Calculations on cleavage of chlorine from surface-bound Ta(CH3)2Cl2, with Ta(CH3)2Cl and Cl both staying adsorbed, on TaSi2(10-12) terminated by silicon with rev-vdW-DF2 yield a tantalum-chlorine distance in the activated complex (bond being broken) of 3.12 Å, a magnitude of the TS imaginary frequency with the slab atoms held fixed of 129 1/cm, a q_ads(TS), net Bader charge of -0.60 e and a zero-point vibrational energy correction to the forward reaction barrier of -0.03 eV.
Calculations on the surface reaction TaCl5* + Al* → TaCl4* + AlCl* on the Al-terminated Al3Ta(110) surface with rev-vdW-DF2 (remark: a lower path, on which other bonds change too, may exist) yield a tantalum-chlorine distance in the activated complex (bond being broken) of 3.15 Å, a Cl-Al bond length in the transition state (forming bond) of 2.68 Å, a magnitude of the TS imaginary frequency with the slab atoms held fixed of 81 1/cm, a q_ads(TS), net Bader charge of -2.07 e and a zero-point vibrational energy correction to the forward reaction barrier of -0.02 eV.